Sn2HfS5Se (space group P3m1, No. 156) | rVV10 | mean electron effective mass: 0.48 m_e
AgNaO2 (space group C2/c, No. 15) | AM05 (remark: doubtful) | mean electron effective mass: 1.42 m_e
HfK2BaSe3S (space group P1, No. 1) | HSE06 | mean electron effective mass: 0.85 m_e
ordered MgSi0.5Ge0.5As2 (space group I-4, No. 82) | PBEsol (remark: doubtful) | mean electron effective mass: 0.11 m_e